[r2SCAN] LiCaZr₂F₁₁ [#1]: formation energy = -3.96 eV/atom
[r2SCAN] CsPdAgAs2 [P21/m]: formation energy = -0.27 eV/atom
[r2SCAN+U+rVV10] NiThO₃ [#221]: formation energy = -2.65 eV/atom
[r2SCAN] Rb₂KUF₆ [#14]: formation energy = -3.33 eV/atom
[r2SCAN] Pb₂GeSiO₆ [#31]: formation energy = -1.97 eV/atom
[r2SCAN] potassium sodium hexafluorosilicate [#129]: formation energy = -3.37 eV/atom
[r2SCAN] TaMn₆Ir₆ [#65]: formation energy = -0.48 eV/atom
[r2SCAN+rVV10] Li₂PdO₂ [#71]: formation energy = -1.51 eV/atom
[r2SCAN+U] barium magnesium tungstate [#164]: formation energy = -2.79 eV/atom
[r2SCAN+rVV10] Tl₂GeBr₄Cl₂ [#44]: formation energy = -0.90 eV/atom
[PBE] boron oxide [#199], treated as non-magnetic: formation energy = -2.37 eV/atom [experimental value: B2O3 (hexagonal, P3121): formation enthalpy -1272.8 kJ/mol, or -2.6383 eV/atom (298 K)]
[r2SCAN+U] CrMoCl₆ [#162]: formation energy = -1.32 eV/atom
[r2SCAN+rVV10] CsFeSnS₃ [#69]: formation energy = -0.86 eV/atom
[r2SCAN+rVV10] Ca₃Cu₂O₄Br₂ [#139]: formation energy = -2.15 eV/atom
[r2SCAN+U] SrTi₂O₄ [#63]: formation energy = -3.21 eV/atom
[r2SCAN+U] NiCo₂O₂(BO₃) [#55]: formation energy = -1.66 eV/atom
[r2SCAN] Th₂Co₉Ni₈ [#166]: formation energy = -0.16 eV/atom
[r2SCAN] BaP₂N₄ [#46]: formation energy = -1.04 eV/atom
[r2SCAN] Hg₅Ga₂Ge₂Se₁₁ [#1]: formation energy = -0.35 eV/atom
[r2SCAN+rVV10] cesium orthoborate [#176]: formation energy = -2.07 eV/atom
[PBE] Cs3HgI5 [I4/mcm]: formation energy = -1.17 eV/atom
[r2SCAN+rVV10] Cs₂Pb₂O₃ [#166]: formation energy = -1.42 eV/atom
[r2SCAN] Cs2HgMnCl6 [R-3m]: formation energy = -1.69 eV/atom
[r2SCAN] antiperovskite Mn₃HgN: formation energy = -0.33 eV/atom